Simulation summary

Task: estimate the PBEsol on HSE06 geometries result for an O vacancy (charge +2; 1.6 Å into the amorphous In3GaZn2O8 from the interface; nearest its centre are Zn at 2.2 Å, O at 2.2 Å and O at 2.3 Å) in a stack of amorphous HfO2 on amorphous In3GaZn2O8 (remark: atoms' shifts narrowly missed their lab check; one small model of the interface; includes a wider rearrangement of the stack).
Answer: initial-state In 3d XPS shift produced by the defect at a single atomic site 3.2 Å from its center 0.21 eV, initial-state O 1s XPS shift produced by the defect at a single atomic site 3.2 Å from its center 0.24 eV, initial-state O 1s XPS shift produced by the defect at a single atomic site 3.4 Å from its center 0.19 eV, initial-state O 1s XPS shift produced by the defect at a single atomic site 3.6 Å from its center 0.34 eV and initial-state Hf 4f XPS shift produced by the defect at a single atomic site 3.7 Å from its center 0.30 eV

Task: estimate the rev-vdW-DF2//r²SCAN+rVV10 result for the reaction Mo(NMe2)4 → C8H23MoN4* + H* (by C-H scission; Mo(NMe2)4 = tetrakis(dimethylamido)molybdenum) on bare (111) face of platinum (1.07 nm² surface unit cell) (remark: not checked against measurements; its electronic state is in doubt).
Answer: adsorbed-product state energy with respect to the isolated reactants -3.41 eV

Q: What does r²SCAN+rVV10//rev-vdW-DF2 give for the bond scission of adsorbed BHF2 that gives BHF* and F* on iridium (211) (remark: not checked against measurements)?
A: The reaction energy for separately adsorbed reactants and products is -0.07 eV.

Task: estimate the HSE06 (partly with r²SCAN force constants) + T-matrix and Boltzmann transport result for C on B's site in BN (F-43m) (charge -1, C relaxed off the site, no free-carrier scattering) (remark: the same calculation in r2SCAN missed its lab check on dopants that give free carriers; the defect's scattering is probably a little low).
Answer: defect concentration giving Δκ_L/κ_L,0 = −10% at 300 K 9.2e+18 per cm³ and defect concentration giving Δκ_L/κ_L,0 = −50% at 300 K 1.4e+20 per cm³

Q: What does r²SCAN+rVV10 give for the reaction RuCpEt(CO)2 → Ru(C5H5)Et(CO)* + CO* (RuCpEt(CO)2 = dicarbonyl(cyclopentadienyl)(ethyl)ruthenium) on bare (110) face of tungsten (1.13 nm² surface unit cell) (remark: an unconfirmed saddle)?
A: The Bader net atomic charge of the reacting W at the saddle point is 0.37 e, the Bader net atomic charge of the reacting Ru at the saddle point is 0.45 e and the Bader net atomic charge of the reacting C at the saddle point is 0.25 e.

Task: estimate the DFT-r2SCAN result for Ge-doped t-Hf0.5Zr0.5O2 (P42/nmc, 25% Ge on cation sites) (relaxed lattice parameters and positions (zero stress), one Hf12Zr12Ge8O64 SQS, no configurational averaging) (remark: the same calculation in r2SCAN+rVV10 missed its lab check; the tetragonal cell is distorted, and is tetragonal only on average; the cell is held, and may deform if free).
Answer: mean static dielectric constant at fixed strain 26.6, smallest principal component of the clamped static dielectric tensor 16.9, intermediate principal static dielectric constant at constant strain 28.8 and highest principal static k value at fixed strain 34.1

Task: estimate the one-shot HSE06 on r²SCAN+rVV10 orbitals and geometries result for an isolated slab with 6 metal-atom layers built from bulk P21/c Hf0.5Zr0.5O2 in the (010) orientation (ordering: alternating Hf/Zr planes, cell: 2×1, adsorbates: none) (remark: not checked against measurements; the k-mesh can miss a band edge).
Answer: average bulk-based EA of the two surfaces 3.45 eV

Q: What does DFT-PBEsol give for Ti substituting for Ni at the (011) twin boundary in MnP-type NiSi (one solute atom per 0.66 nm²) (remark: not checked against measurements)?
A: The change in ideal work of separation per segregant atom, Rice-Wang thermodynamic model, segregant remaining at its as-fractured site (negative if embrittling) is -0.49 eV.

Q: What does ωB97M-V//ωB97X-D3(BJ) give for the reactant-complex minimum on the gas-phase potential energy surface for MoOCl4 + Si(OCH3)(OSiH3)3 → MoO(CH3O)Cl3 + SiCl(OSiH3)3 (singlet; second reactant: a molecular model of a methoxy group; surface modeled: silica) (remark: not checked against measurements)?
A: The enthalpy minus the summed enthalpies of the isolated reactants, all at 298 K is -64.0 kJ/mol.

Q: What does transition-state theory on HSE06-D3(BJ)//r²SCAN+rVV10 give for HfI4 adsorbed on a full inhibitor layer of butanal (bound by butanal → C4H8O*; 0.9 per nm²) on amorphous Si3N4 with 4.3 NH2 and 4.3 NH per 100 Å² of surface (1.16 nm² surface unit cell) (remark: not checked against measurements; one patch of a glass that a learned potential made; the slab has a lower form; with estimated vibrations)?
A: The Arrhenius activation energy of molecular desorption at 250 °C is 2.36 eV, the lg(k_des/s⁻¹), molecular desorption, T = 150 °C is -8.8, the lg(k_des/s⁻¹), molecular desorption, T = 250 °C is -3.4 and the lg(k_des/s⁻¹), molecular desorption, T = 350 °C is 0.2.

Task: estimate the ωB97M-V/SMD//B3LYP-D4 result for Si–O bond scission in Si(OH)3-OSi(OH)3, a molecular model of SiO2, via acidic hydrolysis with H3O⁺ in water (3 additional explicit water molecules, 1 M etchant, associative pathway, not the lowest path found) (remark: this method missed its lab check; probably too high, as the hydronium must stay beside the bond).
Answer: ΔG‡(25 °C, largest rise from reactants or any earlier minimum) 89.8 kJ/mol

Q: What does r²SCAN+rVV10 give for CH2 adsorbed at the fluorinated (-111) face of monoclinic HfO2, 18.3 F per square nanometre (molecular adsorption, coverage 0.76 nm⁻²) (remark: the surface is metastable, as it has a lower form; a bond of the surface opens)?
A: The E_def(surface) is 1.90 eV, the molecular deformation energy on adsorption is 0.27 eV, the adsorbate-surface interaction energy relative to the deformed fragments is -4.15 eV, the nonlocal dispersion contribution to the adsorption energy is -0.18 eV, the zero-point energy change upon adsorption (ΔZPE) is 0.28 eV and the maximum harmonic frequency of the adsorbate is 3157 1/cm.

Task: estimate the HISS result for a Si vacancy near the SiO2/Si(001) interface (model 3) (8.8 Å from interface 2 into the Si, bonded to 4 Si atoms) (remark: one site in one model; the defect moves or rebonds away from this site; the same calculation in HSE06 missed its lab check).
Answer: 0/-1 CTL with respect to the VBM of Si 0.92 eV

Task: estimate the DFT-r2SCAN result for the (S_O–C_O) defect complex in α-quartz SiO2 (q = 0).
Answer: q_Bader(O) for one atom 4.1 Å from the defect center -1.61 e and q_Bader(O) for one atom 4.6 Å from the defect center -1.61 e

Task: estimate the DFT-r2SCAN result for the point defect Os_Al in AlN (charge +1, atom: N with 3 Al at 1.91 Å and 1 Os at 1.96 Å, 2.0 Å from the defect).
Answer: N Bader charge q (ground state) -1.94 e and defect-induced change in the Bader charge on nitrogen 0.46 e

Q: What does HSE06 on r²SCAN+rVV10 geometries give for polar orthorhombic (Pca21) HfO2 with In on 3.12% of the cation sites and Nb on 3.12% of the cation sites (zero pressure, single Hf30InNbO64 SQS realization, uniform (no nucleation or domain walls) switching through the tetragonal phase)?
A: The calculated energy gap (at the transition state) is 4.93 eV.

Task: estimate the optB88-vdW//rev-vdW-DF2 result for an N,N'-dimethylacetamidinate adlayer on the (111) surface of rhodium (1.01 nm² cell, Me-amd: N,N'-dimethylacetamidinate) (remark: not checked against measurements).
Answer: E_f/adsorbate (mean) at 1.0 per nm², gas references CH4, NH3 and H2 2.84 eV, E_f/adsorbate (mean) at 2.0 per nm², gas references CH4, NH3 and H2 2.89 eV, E_f/adsorbate (mean) at 3.0 per nm², gas references CH4, NH3 and H2 3.01 eV and E_f/adsorbate (mean) at 4.0 per nm², gas references CH4, NH3 and H2 3.41 eV

Q: What does PBE0-D3(BJ)//ωB97X-D3(BJ) give for the gas-phase bond fission of GaH(OH) yielding Ga(OH) + H (remark: not checked against measurements)?
A: The energy required to break the bond at T = 0 K is 1.05 eV.

Task: estimate the r²SCAN+rVV10 result for AlMe2(OiPr) adsorbed on bare TiN(100) (molecular adsorption, coverage 0.86 nm⁻²).
Answer: minimum O-Ti distance between adsorbate O and surface Ti 2.10 Å, minimum Al-N distance between adsorbate Al and surface N 1.92 Å, largest change in Al-O bond length on adsorption 0.092 Å, largest change in Al-C bond length on adsorption 0.047 Å and largest change in C-H bond length on adsorption 0.011 Å

Q: What does LAK on r²SCAN geometries give for an In atom (neighbours O at 2.03, 2.06, 2.08 and 2.14 Å; nearest metal Ga at 3.00 Å; 2.37 Å from the defect) at an O vacancy (charge +1; the missing O was bonded to 1 In and 2 Ga; nearest metals Ga at 1.5 Å, Ga at 1.9 Å, In at 2.4 Å, Ga at 3.5 Å and Ga at 3.5 Å) in a-In-Ga-O (cation ratio In:Ga = 1:2) (remark: not checked against measurements; a learned potential made the glass; the isotropic part lacks core polarization; this form is never the stable one in HSE06)?
A: The isotropic hyperfine constant A_iso of ¹¹⁵In is 66.0 MHz, the smallest-magnitude principal value of the ¹¹⁵In hyperfine tensor is 56.0 MHz, the principal value of A(¹¹⁵In) with the second-largest magnitude is 58.0 MHz and the A_max(¹¹⁵In) (hyperfine principal value of largest magnitude) is 84.0 MHz.

Q: What does RPBE//rev-vdW-DF2 give for acetylacetonate ligand transfer to the Al/Ir-terminated IrAl(110) surface (AlH(acac)* → AlH* + acac*) (acac: acetylacetonate) (remark: this method puts whole depositions too far uphill; a bond is so stretched that an adsorbate may be little more than its pieces)?
A: The reaction energy for separately adsorbed reactants and products is 2.38 eV.

Q: What does r²SCAN-D4//ωB97X-D3(BJ) give for an intermediate of the gas-phase silylation Rh(hfac)(CO)2 + Si2H6 → Rh(SiH3)(CO)2 + SiH3OC(CF3)(CHC(CF3)(O)) (singlet, whose only reacting bonds are the old Rh-O and the new Rh-Si; hfac: hexafluoroacetylacetonate) (remark: not checked against measurements)?
A: The enthalpy minus the summed enthalpies of the isolated reactants, all at 298 K is -41.9 kJ/mol.

Task: estimate the r²SCAN with HSE06 band edges + a hydrogenic model with r²SCAN's band mass result for the point defect Ce_In in InN (Δμ_Ce = -3.43 eV, Δμ_In = 0 eV, relative to the elemental phases) (remark: an unsure finite-size correction; not checked against measurements).
Answer: defect formation energy of the 0 charge state for E_F at the valence band edge -0.14 eV

Q: What does r²SCAN ΔSCF on r²SCAN+rVV10 geometries give for a surface Si atom (bonded to 3 Si, and to Si of the adsorbate; 0.1 Å above the adsorbate-free surface's top heavy atom) beside the adsorbed product of the step Si-H* + SiMe3(NMe2) → Si-SiMe3* + HNMe2 on H-capped Si(111) with H bonded 1:1 to the top-layer Si atoms (0.87 nm⁻² coverage) (remark: its lab check passed, but had no case like this; the product may have lower forms)?
A: The BE(Si 2p3/2) relative to E_vac of the surface prior to adsorption (single-line experimental calibration) is 103.90 eV, the Si 2p3/2 CLS relative to the substrate component is -0.09 eV, the initial-state component of the Si 2p3/2 binding energy shift with respect to the substrate line is -0.18 eV and the final-state relaxation term in BE(Si 2p3/2) − BE(substrate Si 2p3/2) is 0.09 eV.

Task: estimate the PBE0-D3(BJ)//ωB97X-D3(BJ) result for the gas-phase dissociation IrMeCl3 → IrMeCl2 + Cl (remark: not checked against measurements).
Answer: energy required to break the bond at T = 0 K 2.45 eV

Q: What does ωB97X-D3(BJ) give for gaseous Si(tBu)Cl3⁻ (doublet, anion of: (tert-butyl)trichlorosilane)?
A: The largest ∠Cl–Si–Cl is 152 deg.

Q: What does DFT-r2SCAN give for an In atom (bonded to 5 O; to 4 O without the defect; 3.87 Å from the defect) at interstitial H (charge -1; as a hydroxyl; nearest metals Zn at 2.5 Å, In at 2.5 Å, In at 2.6 Å, Zn at 2.6 Å and In at 3.6 Å) in amorphous InGaZnO4 of low density (5.24 g/cm³) (remark: such values missed their lab check, which had only other elements; a learned potential made the glass; metals trap two of the electrons, and in HSE06 such forms are almost never as stable as charge +1; includes a lasting rearrangement of the glass)?
A: The C_Q (e²qQ/h) of ¹¹⁵In is -176 MHz and the electric-field-gradient (EFG) asymmetry η is 0.84.

Q: What does rev-vdW-DF2 give for the reaction Ti(N(CH3)2)3Cp(g) + 3 Al(CH3)3(g) → Al3Ti(s) + 3 CH3NCH2(g) + 7 C2H4(g) + 7/2 H2(g) (remark: this method missed its lab check, putting depositions too far uphill)?
A: The ΔE_elec of reaction is 8.80 eV, the Gibbs reaction energy at 200 °C, all gases at 1 bar each is 2.26 eV, the Gibbs reaction energy at 300 °C, all gases at 1 bar each is 1.08 eV and the Gibbs reaction energy at 400 °C, all gases at 1 bar each is -0.08 eV.

Q: What does ωB97X-D3(BJ) give for the transition state for conversion of BBr3 and N2H4 into BBr2NHNH2 and HBr by homogeneous vapor-phase protonolysis (singlet reaction channel)?
A: The r(H–Br) for the bond being formed is 1.84 Å and the MBO of the forming H–Br bond is 0.43.

Q: What does PBE0-D3(BJ)/SMD//B3LYP-D4 give for the aqueous cleavage of the Si-N bond of Si(NH2)2F-NH2 (a cluster model of silicon nitride) by F⁻ (3 further explicit waters, etchant at 1 mol/L, an alternative to the lowest path found, associative path) (remark: this method missed its lab check; ωB97M-V's Si-N barriers are far below those from measured etch rates)?
A: The ΔG‡(25 °C, largest rise from reactants or any earlier minimum) is 89.3 kJ/mol.

Task: estimate the r²SCAN+rVV10 result for Y-Nb co-doped Pbcn HfO2 (3.12 cat.% Y, 3.12 cat.% Nb) (relaxed lattice parameters and positions (zero stress), one Hf30YNbO64 SQS, no configurational averaging).
Answer: average volume per cation 36.53 Å^3

Q: What does r²SCAN with HSE06 band edges give for Bi on In's site in InAl7N8 (Cm) (an ordered alloy) (remark: spin-orbit coupling matters here, and is left out; the host's gap may be too narrow)?
A: The transition level ε(2+/+) measured from the VBM is 1.89 eV, the transition level ε(2+/+) measured down from the CBM is 2.64 eV, the transition level ε(+/0) measured from the VBM is 2.73 eV and the donor ionization energy (+/0) is 1.81 eV.